DFT results

With DFT (PBEsol), we obtain for a neutral Sr-on-Ca antisite (site 2 of 2) in SrCa2YSe4 [P2/m] (32-atom cell, from the pure elements) a formation energy of 0.19 eV. With TPSS, we obtain for a neutral Mg vacancy in RbMg4P2As [P4/mmm] (32-atom cell, from the pure elements) (remark: doubtful: it includes the strain energy of another functional's geometry) a formation energy of 3.10 eV. With PBEsol+D3(BJ), we obtain for v_N (q = 0) in LiMgN [F-43m, No. 216] (48-atom cell, from the pure elements) (remark: doubtful: it includes the strain energy of another functional's geometry) a formation energy of 5.28 eV. With SevenNet-l3i5 (machine-learned potential), we obtain for v_Rb (q = 0) in vacancy-ordered double perovskite Rb2ZrCl6 (36-atom cell, from the pure elements) a formation energy of 3.48 eV. Calculations on a neutral Cd vacancy (site 1 of 3) in Cd3HgZn4S8 [Pm] (32-atom cell, from the pure elements) with SevenNet-l3i5+D3(BJ) (machine-learned potential) yield a formation energy of 3.15 eV. With DFT (r2SCAN), we obtain for Sn_In (q = 0) (site 2 of 4) in In9Sn2Bi [P4/mmm, No. 123] (24-atom cell, from the pure elements) a formation energy of 0.17 eV. Calculations on v_N (q = 0) (6-fold site) in Zr3TiNb3N8 [R-3m, No. 166] (30-atom cell, from the pure elements) with DFT (r2SCAN) yield a formation energy of 2.82 eV. With DFT (r2SCAN), we obtain for v_Ge (q = 0) (site 1 of 4) in Ge2Si5 [Cm, No. 8] (42-atom cell, Si-rich) a formation energy of 3.18 eV. Calculations on v_Al (q = 0) in LaInAl [P-6m2, No. 187] (36-atom cell, from the pure elements) with DFT (r2SCAN) (remark: doubtful: it includes the strain energy of another functional's geometry) yield a formation energy of 1.04 eV. Calculations on v_Zr (q = 0) (11-fold site) in Zr3Ti4As4 [Immm, No. 71] (33-atom cell, from the pure elements) with r2SCAN+D3(BJ) yield a formation energy of 2.87 eV. With r2SCAN+D3(BJ), we obtain for Te_Ca (q = 0) (site 2 of 2) in Ca3Sb2S4Te2 [C2/m, No. 12] (33-atom cell, from the pure elements) a formation energy of 6.09 eV. Calculations on v_W (q = 0) in MnWN2 [P6_3/mmc, No. 194] (32-atom cell, from the pure elements) with MACE-MPA-0 (machine-learned potential) yield a formation energy of 0.98 eV.